Simulation summary

We ran r2SCAN on HSE06 geometries on Pd on Al's site in α-Al2O3 (R-3c) (charge -1, spin 1, about C3 symmetry, nucleus: O with 3 Al at 1.81 to 1.95 Å and 1 Pd at 2.18 Å, 2.18 Å from the atom with the most spin, mean of 6 alike) (remark: in a test radical the isotropic part was over 25% off the all-electron value) and found that its isotropic ¹⁷O hyperfine coupling a is -33.9 MHz and its axial ¹⁷O hyperfine coupling b (A∥ = a + 2b) is -9.50 MHz.

When a single Zn atom adsorbed on Mo(211) is calculated with r2SCAN+rVV10 (remark: this method missed its lab check on barriers; the program warned about an electronic state; the slab's magnetism may be an artefact), the hopping diffusion barrier in the easiest direction is 0.347 eV.

When antipolar orthorhombic (Pbca) HfO2 with Sn on 6.25% of the cation sites (clamped to the polar phase's (111) plane at +2% biaxial strain, in its own lowest orientation, one quasi-random Hf30Sn2O64 cell) is calculated with r2SCAN+rVV10, the mean Bader charge of Sn is 2.58 e, the mean Bader charge of Hf is 2.74 e and the mean Bader charge of O is -1.36 e.

When a Cl atom (in Cl3Ti; bonded to Ti, and to Ge of the surface) of the adsorbed product of the step TiCl4 → TiCl3* + Cl* on clean Ge(100)-p(2×2) with buckled dimers (adsorption density 0.78 nm⁻²) is calculated with HSE06 ΔSCF on r2SCAN+rVV10 geometries (remark: not checked against measurements; the product may have lower forms), the core-level Cl 2p3/2 binding-energy shift (relative to Cl bonded to Ti in gaseous TiCl4) is -2.07 eV.